Simulation summary

Fr2CdH4 [I4/mmm] | HSE06 | theoretical smallest direct gap: 2.584 eV
IrRuTaMg [F-43m, #216] | PBEsol+DMFT | largest lasting moment of a d shell in the paramagnet: 0.038 μB | largest instantaneous moment of a d shell: 1.406 μB | mass enhancement of the quasiparticles: 1.056
AgCs5Cl4 [I4/mmm, #139], ε_[001] = -1.6%, uniaxial | PET-MAD-S 1.6 (machine-learned potential) | energy relative to the unstrained cell: 1.083 meV/atom | uniaxial stress, positive in tension: -0.514 GPa
La2BiO2 [I4/mmm], -1.6% biaxial strain in the (001) plane | PBEsol (remark: without LO-TO splitting) | highest zone-center phonon: 454 cm⁻¹
CaCd4Se4Te [Cm] | optB88-vdW | density of states within about 0.4 eV of the Fermi level: 0.294 states/eV per atom
Sr2CdAu [Amm2] | HSE06 (remark: doubtful: it includes the strain energy of another functional's geometry) | formation energy: -0.49 eV per atom
Cu2ZnSnSe4 [I-42m], +1% biaxial strain in the (110) plane | r2SCAN | energy relative to the unstrained cell: 1.657 meV/atom | mean in-plane stress, positive in tension: 1.146 GPa
Al3IrWTi [Amm2, #38] | GAM | formation energy: -0.37 eV per atom